Relaxed structures from a DFT study of interstitial Ca at the perfect screw dislocation in Si (Fd-3m)

They can include metastable forms and reference structures, such as a clean host or a free molecule. Learned potentials proposed many of the starting structures, and made any amorphous part.

The defect in the dipole's cell (CaSi576), relaxed in r2SCAN:
577
Lattice="20.3435 -18.8596 1.9249 19.8426 18.8596 -1.9245 0 0 15.3992" pbc="T T T"
Si 28.888 9.82 -0.952
Si 13.29 8.958 -0.682
Si 26.654 9.079 -0.732
Si 13.281 6.604 -0.621
Si 15.511 9.763 -0.554
Si 24.413 13.014 -0.576
Si 17.763 5.876 -0.461
Si 24.433 5.93 -0.528
Si 19.981 6.683 -0.451
Si 19.975 9.039 -0.494
Si 22.195 9.846 -0.536
Si 15.518 12.117 -0.523
Si 22.192 12.204 -0.484
Si 17.733 12.927 -0.445
Si 17.789 3.522 -0.321
Si 17.718 15.281 -0.312
Si 19.924 16.104 -0.291
Si 19.859 18.456 -0.051
Si 13.568 -0.451 0.05
Si 15.733 0.364 -0.028
Si 39.066 0.387 0.004
Si 5.599 0.445 0.081
Si 28.768 0.543 0.296
Si 24.636 -3.509 0.393
Si 13.502 -2.81 0.361
Si 5.484 2.789 0.36
Si 34.523 3.474 0.396
Si 26.857 -2.704 0.539
Si 32.306 2.651 0.521
Si 11.317 -3.698 0.646
Si 7.716 3.511 0.609
Si 11.304 -6.017 0.721
Si 7.709 5.886 0.704
Si 29.15 -6.675 0.839
Si 30.012 6.678 0.853
Si 30.019 9.036 0.926
Si 9.053 -6.681 1.046
Si 9.927 9.016 0.972
Si 9.925 6.652 1.052
Si 31.375 -5.935 1.185
Si 27.748 3.688 1.238
Si 27.76 6.009 1.169
Si 12.164 9.755 1.198
Si 25.542 9.861 1.235
Si 31.38 -3.572 1.289
Si 14.412 5.84 1.349
Si 25.544 12.223 1.299
Si 6.763 -2.66 1.379
Si 12.203 2.679 1.352
Si 16.634 6.642 1.44
Si 23.319 6.712 1.406
Si 16.631 8.998 1.39
Si 23.317 9.069 1.373
Si 18.851 9.803 1.432
Si 14.395 12.896 1.387
Si 4.545 -3.483 1.5
Si 33.602 -2.815 1.527
Si 25.564 2.796 1.529
Si 14.425 3.484 1.495
Si 21.101 5.906 1.482
Si 18.845 12.158 1.475
Si 21.061 12.967 1.465
Si 10.284 -0.546 1.604
Si 18.912 2.736 1.639
Si 21.122 3.551 1.615
Si 21.033 15.321 1.607
Si 33.524 -0.469 1.8
Si 25.496 0.437 1.848
Si 23.33 -0.381 1.92
Si 2.203 0.419 1.904
Si 12.403 0.356 1.884
Si 18.976 0.387 1.91
Si 35.734 0.357 1.91
Si 16.773 -0.431 1.958
Si 6.676 -0.336 2.029
Si 19.156 -16.122 2.183
Si 21.367 -15.304 2.204
Si 21.272 -3.54 2.207
Si 16.827 -2.783 2.187
Si 21.344 -12.949 2.335
Si 19.084 -6.7 2.339
Si 21.303 -5.894 2.348
Si 14.616 -3.587 2.292
Si 23.482 -2.723 2.252
Si 35.658 2.7 2.268
Si 4.359 3.579 2.286
Si 16.879 -12.218 2.377
Si 23.563 -12.146 2.409
Si 16.871 -9.86 2.426
Si 23.563 -9.788 2.44
Si 19.093 -9.056 2.382
Si 14.628 -5.942 2.422
Si 14.655 -13.022 2.47
Si 25.788 -6.628 2.51
Si 10.153 -2.769 2.513
Si 12.411 -9.086 2.626
Si 25.783 -8.983 2.577
Si 12.414 -6.738 2.633
Si 28.038 -3.497 2.577
Si 31.158 3.492 2.56
Si 28.026 -5.864 2.699
Si 8.811 2.87 2.656
Si 31.151 5.856 2.702
Si 28.788 0.572 2.796
Si 8.71 0.564 2.933
Si 28.89 9.837 2.902
Si 7.934 -5.861 3.036
Si 11.058 5.85 3.045
Si 32.52 -6.754 3.117
Si 28.911 2.878 3.075
Si 26.652 6.738 3.144
Si 26.658 9.09 3.138
Si 7.946 -3.493 3.156
Si 30.261 -2.815 3.207
Si 11.059 3.484 3.185
Si 13.285 6.628 3.232
Si 13.284 8.989 3.167
Si 24.437 5.937 3.326
Si 15.509 9.774 3.299
Si 22.194 9.84 3.313
Si 15.507 12.129 3.328
Si 24.411 13.001 3.266
Si 34.734 -3.613 3.435
Si 17.757 5.868 3.388
Si 19.976 6.677 3.397
Si 19.973 9.032 3.355
Si 22.19 12.196 3.363
Si 17.724 12.935 3.407
Si 36.94 -2.793 3.549
Si 3.398 -2.717 3.484
Si 15.563 2.698 3.477
Si 17.779 3.512 3.527
Si 24.451 3.582 3.451
Si 17.697 15.289 3.542
Si 22.241 2.771 3.559
Si 19.908 16.106 3.566
Si 26.765 -0.336 3.721
Si 3.243 -0.376 3.821
Si 36.909 -0.439 3.776
Si 15.601 0.357 3.833
Si 22.286 0.421 3.83
Si 32.528 0.37 3.809
Si 39.104 0.386 3.832
Si 19.843 18.456 3.83
Si 13.377 -0.457 3.933
Si 20.097 -0.402 3.859
Si 5.407 0.44 3.9
Si 30.415 -0.579 4.007
Si 22.494 -16.091 4.102
Si 18.031 -15.344 4.141
Si 17.948 -3.568 4.126
Si 20.159 -2.753 4.103
Si 24.631 -3.487 4.236
Si 13.488 -2.801 4.21
Si 5.47 2.798 4.211
Si 18.005 -12.987 4.28
Si 24.686 -12.927 4.336
Si 20.225 -12.178 4.269
Si 20.218 -9.82 4.309
Si 15.752 -6.724 4.334
Si 22.436 -6.657 4.297
Si 17.97 -5.923 4.257
Si 34.522 3.491 4.252
Si 13.538 -12.236 4.44
Si 15.755 -9.08 4.367
Si 22.441 -9.015 4.35
Si 24.659 -5.849 4.392
Si 26.849 -2.663 4.351
Si 32.302 2.686 4.394
Si 26.909 -12.147 4.507
Si 13.536 -9.884 4.505
Si 26.91 -9.791 4.518
Si 11.256 -3.522 4.46
Si 7.655 3.687 4.496
Si 11.264 -5.896 4.557
Si 7.668 6.006 4.569
Si 29.149 -6.683 4.688
Si 30.018 6.667 4.69
Si 29.14 -9.042 4.765
Si 9.928 9.026 4.821
Si 30.017 9.027 4.767
Si 9.049 -6.661 4.904
Si 9.921 6.667 4.896
Si 31.4 -6.019 5.023
Si 27.792 5.925 5.019
Si 31.428 -3.695 5.099
Si 27.79 3.564 5.087
Si 12.161 9.764 5.068
Si 25.532 9.875 5.089
Si 6.774 -2.692 5.2
Si 12.213 2.65 5.229
Si 14.41 5.83 5.196
Si 16.631 8.997 5.238
Si 23.314 9.069 5.224
Si 25.532 12.228 5.156
Si 14.39 12.906 5.25
Si 4.554 -3.502 5.339
Si 14.432 3.469 5.348
Si 21.097 5.908 5.331
Si 16.633 6.639 5.291
Si 23.314 6.712 5.256
Si 18.852 9.803 5.28
Si 18.849 12.16 5.321
Si 21.068 12.971 5.312
Si 33.621 -2.835 5.359
Si 25.577 2.796 5.377
Si 8.69 0.535 5.454
Si 18.906 2.737 5.484
Si 21.117 3.553 5.462
Si 21.044 15.327 5.45
Si 33.716 -0.482 5.604
Si 6.571 -0.369 5.734
Si 18.967 0.385 5.732
Si 35.861 0.367 5.746
Si 25.681 0.451 5.663
Si 16.777 -0.434 5.759
Si 23.457 -0.367 5.758
Si 2.203 0.416 5.808
Si 12.298 0.325 5.879
Si 19.166 -16.124 6.027
Si 21.377 -15.311 6.049
Si 16.822 -2.784 6.026
Si 14.612 -3.591 6.136
Si 21.286 -3.527 6.06
Si 23.502 -2.71 6.108
Si 35.674 2.703 6.108
Si 4.355 3.576 6.142
Si 21.352 -12.955 6.183
Si 16.881 -12.209 6.229
Si 19.097 -9.048 6.234
Si 19.09 -6.692 6.192
Si 21.31 -5.884 6.199
Si 14.658 -13.01 6.33
Si 23.571 -12.15 6.259
Si 16.875 -9.852 6.278
Si 23.565 -9.793 6.289
Si 14.629 -5.945 6.262
Si 12.406 -9.081 6.447
Si 25.792 -9.009 6.42
Si 12.406 -6.725 6.434
Si 25.786 -6.644 6.355
Si 27.999 -3.485 6.385
Si 8.82 2.757 6.362
Si 31.134 3.515 6.416
Si 28.012 -5.856 6.536
Si 10.163 -2.88 6.507
Si 30.378 -0.484 6.469
Si 31.136 5.876 6.561
Si 28.89 9.819 6.748
Si 10.264 -0.574 6.784
Si 7.918 -5.859 6.896
Si 30.245 -2.835 6.911
Si 11.042 5.847 6.887
Si 32.516 -6.743 6.993
Si 7.916 -3.494 7.035
Si 28.913 2.832 7.006
Si 11.028 3.479 7.007
Si 26.65 6.729 6.962
Si 13.288 8.963 7.012
Si 26.656 9.077 6.97
Si 13.28 6.607 7.076
Si 15.508 9.769 7.147
Si 24.414 13.011 7.126
Si 17.765 5.875 7.239
Si 24.436 5.93 7.169
Si 19.982 6.683 7.25
Si 19.976 9.038 7.207
Si 22.197 9.845 7.165
Si 15.511 12.126 7.177
Si 22.193 12.203 7.216
Si 34.709 -3.6 7.299
Si 3.417 -2.718 7.325
Si 15.581 2.704 7.333
Si 24.448 3.576 7.297
Si 17.728 12.93 7.255
Si 36.921 -2.791 7.414
Si 32.504 0.427 7.41
Si 22.237 2.769 7.401
Si 17.791 3.521 7.38
Si 17.708 15.285 7.387
Si 19.917 16.104 7.408
Si 22.286 0.417 7.635
Si 13.568 -0.451 7.75
Si 3.376 -0.375 7.681
Si 20.08 -0.403 7.686
Si 26.678 -0.357 7.705
Si 36.885 -0.44 7.666
Si 15.733 0.363 7.672
Si 39.071 0.388 7.705
Si 19.854 18.456 7.654
Si 5.598 0.445 7.782
Si 28.77 0.644 7.829
Si 20.152 -2.752 7.948
Si 22.487 -16.09 7.964
Si 18.041 -15.336 7.985
Si 17.94 -3.563 7.972
Si 18.011 -12.982 8.127
Si 20.229 -12.176 8.115
Si 22.436 -6.658 8.146
Si 17.964 -5.918 8.106
Si 24.644 -3.496 8.091
Si 13.502 -2.81 8.061
Si 5.484 2.789 8.06
Si 34.526 3.487 8.089
Si 24.686 -12.928 8.196
Si 20.221 -9.82 8.157
Si 15.751 -9.076 8.218
Si 22.443 -9.015 8.198
Si 15.744 -6.72 8.185
Si 24.659 -5.857 8.239
Si 26.869 -2.69 8.23
Si 32.297 2.691 8.212
Si 13.526 -12.217 8.29
Si 11.317 -3.699 8.346
Si 7.716 3.511 8.309
Si 26.902 -12.13 8.405
Si 13.523 -9.855 8.352
Si 26.903 -9.779 8.396
Si 11.305 -6.017 8.421
Si 7.708 5.885 8.404
Si 29.126 -6.676 8.534
Si 29.139 -9.04 8.617
Si 30.01 6.677 8.554
Si 30.018 9.035 8.627
Si 9.053 -6.682 8.746
Si 9.925 9.017 8.671
Si 9.924 6.652 8.751
Si 31.359 -5.976 8.884
Si 27.752 3.677 8.934
Si 27.762 6.002 8.874
Si 12.164 9.751 8.895
Si 25.546 9.853 8.94
Si 31.352 -3.623 9.017
Si 14.412 5.841 9.046
Si 25.546 12.217 9.001
Si 6.764 -2.661 9.079
Si 12.203 2.679 9.051
Si 16.633 6.643 9.139
Si 23.322 6.709 9.106
Si 16.63 9 9.088
Si 23.319 9.066 9.073
Si 18.851 9.804 9.131
Si 14.389 12.915 9.087
Si 4.547 -3.486 9.2
Si 33.582 -2.799 9.225
Ca 30.784 -0.854 9.244
Si 25.563 2.797 9.229
Si 14.425 3.484 9.193
Si 21.103 5.904 9.182
Si 18.845 12.159 9.173
Si 21.061 12.968 9.163
Si 10.284 -0.547 9.304
Si 18.914 2.735 9.338
Si 21.125 3.548 9.314
Si 21.034 15.321 9.304
Si 33.568 -0.421 9.464
Si 23.339 -0.379 9.615
Si 2.2 0.418 9.606
Si 12.403 0.356 9.584
Si 18.985 0.385 9.604
Si 25.51 0.439 9.551
Si 35.77 0.39 9.609
Si 16.779 -0.431 9.655
Si 6.676 -0.337 9.729
Si 19.154 -16.12 9.882
Si 21.366 -15.304 9.904
Si 21.275 -3.538 9.905
Si 16.829 -2.784 9.886
Si 21.344 -12.95 10.034
Si 19.086 -6.698 10.038
Si 21.304 -5.892 10.047
Si 14.617 -3.587 9.991
Si 23.485 -2.721 9.951
Si 35.651 2.726 9.971
Si 4.358 3.577 9.986
Si 16.88 -12.215 10.076
Si 23.562 -12.147 10.109
Si 16.872 -9.857 10.126
Si 23.56 -9.79 10.14
Si 19.095 -9.054 10.082
Si 14.629 -5.942 10.122
Si 14.654 -13.011 10.17
Si 25.777 -6.632 10.21
Si 10.153 -2.77 10.213
Si 12.41 -9.087 10.326
Si 25.78 -8.986 10.277
Si 12.414 -6.739 10.333
Si 27.999 -3.508 10.287
Si 31.148 3.481 10.268
Si 28.015 -5.875 10.406
Si 8.812 2.87 10.356
Si 31.141 5.848 10.405
Si 8.71 0.564 10.633
Si 28.891 9.833 10.605
Si 7.935 -5.864 10.737
Si 28.696 0.537 10.661
Si 11.059 5.85 10.744
Si 32.521 -6.758 10.823
Si 28.897 2.852 10.786
Si 26.662 9.076 10.844
Si 7.946 -3.495 10.855
Si 11.06 3.484 10.884
Si 13.286 6.628 10.93
Si 26.658 6.718 10.856
Si 13.285 8.987 10.867
Si 24.436 5.933 11.029
Si 15.509 9.779 10.995
Si 22.194 9.838 11.012
Si 15.507 12.136 11.025
Si 24.411 13.001 10.964
Si 34.718 -3.587 11.145
Si 30.193 -2.911 11.073
Si 17.758 5.867 11.086
Si 19.977 6.676 11.096
Si 19.974 9.032 11.054
Si 22.191 12.196 11.062
Si 17.726 12.937 11.105
Si 36.933 -2.787 11.25
Si 3.398 -2.717 11.181
Si 15.563 2.698 11.175
Si 17.78 3.511 11.224
Si 24.451 3.578 11.154
Si 17.703 15.293 11.239
Si 22.241 2.768 11.261
Si 19.912 16.108 11.261
Si 3.243 -0.377 11.521
Si 26.699 -0.364 11.481
Si 36.893 -0.437 11.496
Si 15.603 0.356 11.53
Si 22.288 0.418 11.528
Si 39.094 0.389 11.536
Si 19.841 18.458 11.53
Si 13.378 -0.458 11.631
Si 20.099 -0.403 11.556
Si 5.407 0.44 11.599
Si 32.452 0.354 11.573
Si 22.492 -16.092 11.802
Si 18.032 -15.338 11.842
Si 17.948 -3.57 11.825
Si 20.159 -2.755 11.803
Si 24.618 -3.497 11.941
Si 13.488 -2.802 11.909
Si 5.47 2.798 11.911
Si 18.003 -12.983 11.98
Si 24.684 -12.929 12.036
Si 20.224 -12.178 11.969
Si 20.216 -9.822 12.009
Si 15.751 -6.727 12.034
Si 22.43 -6.661 11.999
Si 17.969 -5.925 11.957
Si 30.303 -0.591 12.021
Si 34.506 3.484 11.963
Si 13.531 -12.241 12.141
Si 15.752 -9.084 12.067
Si 22.438 -9.019 12.051
Si 24.651 -5.857 12.095
Si 26.834 -2.687 12.083
Si 32.277 2.685 12.114
Si 26.908 -12.15 12.207
Si 13.532 -9.887 12.206
Si 26.908 -9.795 12.219
Si 11.256 -3.523 12.16
Si 7.655 3.686 12.195
Si 11.264 -5.898 12.257
Si 7.668 6.005 12.269
Si 29.148 -6.69 12.396
Si 30.012 6.657 12.397
Si 29.139 -9.048 12.468
Si 9.931 9.023 12.524
Si 30.015 9.02 12.47
Si 9.049 -6.664 12.605
Si 9.921 6.665 12.597
Si 31.407 -6.056 12.74
Si 27.795 5.891 12.737
Si 27.799 3.516 12.825
Si 12.168 9.754 12.772
Si 25.531 9.874 12.787
Si 31.456 -3.745 12.879
Si 6.774 -2.693 12.898
Si 12.213 2.65 12.929
Si 14.41 5.83 12.895
Si 16.631 8.997 12.934
Si 23.313 9.068 12.924
Si 25.531 12.228 12.854
Si 4.554 -3.502 13.037
Si 14.433 3.469 13.047
Si 21.095 5.907 13.031
Si 16.633 6.638 12.987
Si 23.312 6.711 12.957
Si 18.852 9.804 12.978
Si 18.85 12.16 13.019
Si 14.396 12.902 12.952
Si 21.068 12.972 13.01
Si 33.625 -2.824 13.09
Si 25.57 2.786 13.083
Si 21.045 15.328 13.148
Si 8.69 0.534 13.153
Si 18.905 2.736 13.184
Si 21.115 3.552 13.162
Si 33.661 -0.469 13.381
Si 6.572 -0.369 13.433
Si 18.966 0.384 13.429
Si 25.631 0.443 13.401
Si 16.776 -0.435 13.457
Si 23.422 -0.377 13.476
Si 2.202 0.418 13.505
Si 35.826 0.361 13.463
Si 12.299 0.325 13.578
Si 19.162 -16.122 13.729
Si 21.375 -15.312 13.749
Si 16.822 -2.785 13.726
Si 14.611 -3.593 13.835
Si 21.278 -3.534 13.763
Si 23.491 -2.72 13.815
Si 35.671 2.7 13.813
Si 4.356 3.577 13.841
Si 21.35 -12.956 13.883
Si 16.875 -12.214 13.93
Si 19.093 -9.052 13.935
Si 19.086 -6.696 13.892
Si 21.305 -5.889 13.901
Si 14.651 -13.017 14.03
Si 23.57 -12.153 13.959
Si 16.871 -9.856 13.979
Si 23.562 -9.797 13.989
Si 14.628 -5.948 13.962
Si 12.402 -9.086 14.149
Si 25.79 -9.016 14.121
Si 12.404 -6.729 14.135
Si 25.782 -6.654 14.056
Si 28.005 -3.51 14.109
Si 8.82 2.757 14.062
Si 31.118 3.489 14.147
Si 28.01 -5.875 14.248
Si 10.162 -2.88 14.206
Si 31.131 5.857 14.263
Si 10.265 -0.575 14.482
Si 30.402 -0.599 14.483
Si 7.917 -5.858 14.595
Si 11.042 5.845 14.587
Si 32.524 -6.759 14.714
Si 7.915 -3.494 14.734
Si 30.254 -2.915 14.679
Si 11.028 3.478 14.706
Si 26.647 6.73 14.66
Si 28.909 2.76 14.767
Si 34.735 -3.605 15.01
Si 3.418 -2.717 15.022
Si 15.58 2.705 15.033
Si 24.444 3.575 15
Si 36.938 -2.79 15.114
Si 22.232 2.767 15.103
Si 32.441 0.328 15.277
Si 22.263 0.415 15.348
Si 3.377 -0.374 15.378
Si 20.063 -0.404 15.392
Si 26.656 -0.38 15.415
Si 36.88 -0.441 15.373
Si 22.487 -16.089 15.663
Si 18.038 -15.339 15.687
Si 17.936 -3.565 15.673
Si 20.146 -2.754 15.651
Si 18.008 -12.985 15.827
Si 20.227 -12.179 15.815
Si 22.432 -6.664 15.848
Si 17.96 -5.921 15.807
Si 24.687 -12.928 15.896
Si 20.218 -9.824 15.857
Si 15.747 -9.081 15.919
Si 22.439 -9.02 15.898
Si 15.741 -6.724 15.885
Si 24.655 -5.866 15.94
Si 13.521 -12.228 15.994
Si 26.903 -12.129 16.105
Si 13.519 -9.863 16.053
Si 26.908 -9.779 16.096
Si 29.144 -9.038 16.319
